Calculated properties

Task: estimate the DFT-r2SCAN result for LaNi3ZnAl [P2/m].
Answer: imaginary part of the dielectric constant due to interband transitions at 0.5 eV 89, imaginary part of the dielectric constant due to interband transitions at 0.75 eV 42, imaginary part of the dielectric constant due to interband transitions at 1 eV 35, imaginary part of the dielectric constant due to interband transitions at 1.25 eV 28, imaginary part of the dielectric constant due to interband transitions at 1.5 eV 20 and imaginary part of the dielectric constant due to interband transitions at 2 eV 17

Q: What does DFT-r2SCAN give for ScCuSi2 [Cmcm]?
A: The imaginary part of the dielectric constant due to interband transitions at 0.5 eV is 61, the imaginary part of the dielectric constant due to interband transitions at 0.75 eV is 50, the imaginary part of the dielectric constant due to interband transitions at 1 eV is 44, the imaginary part of the dielectric constant due to interband transitions at 1.25 eV is 39, the imaginary part of the dielectric constant due to interband transitions at 1.5 eV is 32 and the imaginary part of the dielectric constant due to interband transitions at 2 eV is 20.

Q: What does DFT-r2SCAN give for Ba2CaZn [P4/mmm]?
A: The imaginary part of the dielectric constant due to interband transitions at 0.5 eV is 45, the imaginary part of the dielectric constant due to interband transitions at 0.75 eV is 36, the imaginary part of the dielectric constant due to interband transitions at 1 eV is 25, the imaginary part of the dielectric constant due to interband transitions at 1.25 eV is 18, the imaginary part of the dielectric constant due to interband transitions at 1.5 eV is 16 and the imaginary part of the dielectric constant due to interband transitions at 2 eV is 7.1.

Task: estimate the DFT-r2SCAN result for CaPdIn6 [P4/mmm].
Answer: imaginary part of the dielectric constant due to interband transitions at 3 eV 11 and imaginary part of the dielectric constant due to interband transitions at 5 eV 3.8

Q: What does DFT-r2SCAN give for Mg2CoAuN [P4/mmm]?
A: The imaginary part of the dielectric constant due to interband transitions at 3 eV is 11 and the imaginary part of the dielectric constant due to interband transitions at 5 eV is 4.5.

Task: estimate the DFT-r2SCAN result for Zr3Ru4Ga [P4/mmm].
Answer: imaginary part of the dielectric constant due to interband transitions at 0.5 eV 27, imaginary part of the dielectric constant due to interband transitions at 0.75 eV 13, imaginary part of the dielectric constant due to interband transitions at 1 eV 17, imaginary part of the dielectric constant due to interband transitions at 1.25 eV 23, imaginary part of the dielectric constant due to interband transitions at 1.5 eV 25 and imaginary part of the dielectric constant due to interband transitions at 2 eV 22

Q: What does DFT-r2SCAN give for Ca2YPt3 [Cmmm]?
A: The imaginary part of the dielectric constant due to interband transitions at 0.5 eV is 16, the imaginary part of the dielectric constant due to interband transitions at 0.75 eV is 11, the imaginary part of the dielectric constant due to interband transitions at 1 eV is 24, the imaginary part of the dielectric constant due to interband transitions at 1.25 eV is 35, the imaginary part of the dielectric constant due to interband transitions at 1.5 eV is 29 and the imaginary part of the dielectric constant due to interband transitions at 2 eV is 12.

Q: What does DFT-r2SCAN give for Hf3Pd12Zn [P4/mmm]?
A: The imaginary part of the dielectric constant due to interband transitions at 3 eV is 20 and the imaginary part of the dielectric constant due to interband transitions at 5 eV is 7.5.